Calculated properties

Crystal, Space group, System, Functional, Calculated bandgap energy [eV], lab value
bct Sn, I4/mmm, "(110) surface, 20.1 Å film", PBEsol, 0.00, bulk Sn (α (gray tin)): band gap 0.0 eV